How well do first-principles methods describe SrY2Se4 (Pnma)?

Density. In the lab it is 5 g/cm³ (CaFe2O4 type, X-ray density). Calculations give 4.96 g/cm³ with HSE06, 5.01 g/cm³ with r²SCAN+rVV10 and 4.94 g/cm³ with r2SCAN.